Calculated properties

When an O atom (bonded to 1 In, 1 Ga and 2 Zn at 1.87 to 2.19 Å) in low-density a-InGaZnO4 model with ρ = 5.24 g·cm⁻³ (melt-quench model no. 2, without defects) is calculated with HSE06 on r²SCAN geometries (remark: such values missed their lab check; a learned potential made the glass), the ¹⁷O quadrupolar coupling constant C_Q is -2.40 MHz.